Computed values

Task: estimate the r²SCAN+rVV10//rev-vdW-DF2 result for Al(CH3)F* on Ru(0001) (remark: the same calculation in rev-vdW-DF2 missed its lab check; some starts fell apart, so it may be short-lived).
Answer: E_f (vs. Al(s), CH4(g), HF(g), H2(g)) -2.57 eV